First-principles data

Cs3CdBr5 (I4/mcm), neutral Cs vacancy (11-fold site), 36-atom cell, from the pure elements | r2SCAN+D4 | formation energy 5.11 eV
CaBa3Te4 (P2/c, #13), neutral vacant barium site (site 2 of 3), relative to the pure elements, supercell of 32 atoms | PBEsol | formation energy 5.90 eV
InGaAl4As6 (Cm), neutral As vacancy (site 6 of 6), 36-atom cell, from the pure elements | vdW-DF-C09 (remark: doubtful: it includes the strain energy of another functional's geometry) | formation energy 2.85 eV
Al2Ga3P2As3 (Cm, #8), neutral aluminum antisite on the arsenic site (next to 3 Al and 1 Ga), relative to the pure elements, supercell of 30 atoms | LDA (remark: doubtful: it includes the strain energy of another functional's geometry) | formation energy 3.48 eV